Calculated properties

Crystal  Symmetry  System  Functional  Remark  Result
tetragonal Mg<sub>2</sub>HfGa<sub>5</sub>  I4/mmm, #139  (100) surface, 10.0 Å thick  DFT-PBEsol  -  DOS within ~0.2 eV of E<sub>F</sub> 0.442 states/eV per atom
tetragonal V<sub>7</sub>Ru  I4/mmm, #139  (100) surface, 4.2 Å thick  vdW-DF2  -  DOS within ~0.2 eV of E<sub>F</sub> 1.690 states/eV per atom
trigonal SrAu<sub>2</sub>AgZn<sub>2</sub>  P-3m1, #164  -  DFT-PBEsol  -  DOS within ~0.2 eV of E<sub>F</sub> 0.374 states/eV per atom
Ta<sub>3</sub>WRu<sub>2</sub>  -  thin film exposing the (101) face, around 9 Å thick, {310} surface in the parent cubic setting  optB88-vdW  -  DOS within ~0.2 eV of E<sub>F</sub> 0.862 states/eV per atom
trigonal TiPt<sub>3</sub>Si<sub>6</sub>  P3m1, #156  (11-20) surface, 5.7 Å thick  v2-sregTM  -  DOS within ~0.2 eV of E<sub>F</sub> 0.435 states/eV per atom
tetragonal LaCoPdSb<sub>2</sub>  P4/nmm, #129  -  DFT-r2SCAN  -  DOS within ~0.2 eV of E<sub>F</sub> 0.432 states/eV per atom
rhombohedral Sc<sub>4</sub>RhInGa<sub>2</sub>  R-3m, #166  (10-10) surface, 5.5 Å thick  DFT-r2SCAN  -  DOS within ~0.2 eV of E<sub>F</sub> 0.673 states/eV per atom
tetragonal Sc<sub>2</sub>NiIn  P4/mmm, #123  (110) surface, 11.2 Å thick  DFT (LDA)  -  DOS within ~0.2 eV of E<sub>F</sub> 0.812 states/eV per atom
tetragonal TiPt<sub>7</sub>  I4/mmm, #139  -  DFT-r2SCAN  -  DOS within ~0.2 eV of E<sub>F</sub> 0.835 states/eV per atom
tetragonal MnNi<sub>2</sub>Ga<sub>3</sub>  P4/mmm, #123  (110) surface, 7.7 Å thick  DFT-r2SCAN  doubtful  DOS within ~0.2 eV of E<sub>F</sub> 0.491 states/eV per atom
orthorhombic V<sub>2</sub>Pt  Fmmm, #69  -  LDA (VWN)  -  DOS within ~0.2 eV of E<sub>F</sub> 1.206 states/eV per atom; mean carrier speed at the Fermi energy 2.874 10⁵ m/s
orthorhombic MgLa<sub>3</sub>Al  Cmcm, #63  -  HSE12  -  DOS within ~0.2 eV of E<sub>F</sub> 0.637 states/eV per atom